DFT results

1. c-silicon, interstitial Co atom (Co(i)), charge +1, spin 1, about Td symmetry, nucleus: Si with 4 Si at 2.36 to 2.39 Å and 1 Co at 2.74 Å, 2.74 Å from the atom with the most spin, mean of 6 alike: HSE06 net spin on the atom (in its Voronoi cell) -0.008 electrons, net s spin on the atom (in its PAW sphere) 0.001 electrons, net p spin on the atom (in its PAW sphere) -0.005 electrons, net d spin on the atom (in its PAW sphere) 0.002 electrons
2. m-hafnium oxide, interstitial Ru atom (Ru(i)), charge +1, spin 1/2, about Ci symmetry, nucleus: Hf with 7 O at 2.04 to 2.24 Å, 7.03 Å from the atom with the most spin, mean of 2 alike: r2SCAN on HSE06 geometries net spin on the atom (in its Voronoi cell) 0.000 electrons
3. α-quartz silica, Al–Al complex (Al(Si)–Al(Si)), charge -1, spin 1/2, about C1 symmetry, nucleus: Si with 4 O at 1.58 to 1.62 Å, 3.47 Å from the atom with the most spin: DD-PBE0 on HSE06 geometries net spin on the atom (in its Voronoi cell) 0.000 electrons
4. 4H-silicon carbide, C–F complex (C(i)–F(i)), 4H polytype, charge -2, spin 1/2, about Cs symmetry, nucleus: Si with 5 C at 1.90 to 1.93 Å, 1.93 Å from the atom with the most spin: DD-PBE0 on HSE06 geometries net spin on the atom (in its Voronoi cell) 0.062 electrons
5. β-Si3N4 (P63/m), interstitial Fe, charge 0, spin 1, about S6 symmetry, nucleus: Si with 4 N at 1.73 to 1.75 Å, 2.77 Å from the atom with the most spin, mean of 6 alike: HSE06 net spin on the atom (in its Voronoi cell) -0.017 electrons, net p spin on the atom (in its PAW sphere) -0.004 electrons, net d spin on the atom (in its PAW sphere) -0.003 electrons
6. zinc blende Si0.5Ge0.5 (F-43m), interstitial Cu atom (Cu(i)), an ordered alloy, charge 0, spin 1/2, about Td symmetry, nucleus: Si with 4 Ge at 2.40 Å, 4.61 Å from the atom with the most spin, mean of 12 alike: PBEsol on HSE06 geometries (remark: probably depends on the cell's size) net spin on the atom (in its Voronoi cell) 0.012 electrons